First-principles data

AgBr2Na (R-3m); r²SCAN+D4; calculated smallest direct gap 2.889 eV
BaHfV2O8 (P-3m1), -1% biaxial strain in the (10-10) plane; HSE06+BSE; binding energy of the lowest direct exciton 1.311 eV; energy of the lowest bright exciton 3.740 eV; refractive index at 589 nm with excitons 2.050
As2MgO6 (P-31m); r²SCAN-L (remark: doubtful); hole mass (harmonic mean over directions) 3.234 m_e
Ag3TaTe4 (P-43m); PET-OMat-S (machine-learned potential); lowest optical phonon at the zone centre (negative if imaginary) 35.62 cm⁻¹; mean lattice thermal conductivity at 300 K 2.021 W/(m K); mean lattice thermal conductivity at 300 K with a single isotope of each element 2.029 W/(m K)
Ca2Zn3 (Immm); DFT (r2SCAN); volume 22.4 Å³/atom
ordered In2SnSe0.5S0.5 (I-4); PET-OMAD-S (machine-learned potential); volume 31.5 Å³/atom
Co3MgMn6O16 (P3m1); PBEsol+DMFT (remark: not the ground state); largest lasting moment of a d shell in the paramagnet 2.956 μB; largest instantaneous moment of a d shell 3.142 μB
IrRu3 (Pmm2); DFT (r2SCAN); electron-phonon coupling constant λ 0.442; electrons' mean free path at 300 K 7.669 nm
HfKO3 (C2/m); DFT (r2SCAN); lowest optical phonon at the zone centre (negative if imaginary) 95.64 cm⁻¹; mean electronic relative permittivity 3.502; long-wavelength refractive index (mean over directions) 1.871
AgCaInY (F-43m); OFR2; formation energy -0.43 eV/atom
Ag2Cl6InNa (R3); DFT (r2SCAN) (remark: without LO-TO splitting); highest zone-center phonon 273 cm-1
ordered BaZn2Al0.5Ga0.5Sn (Amm2); r²SCAN+rVV10; calculated band gap 0.00 eV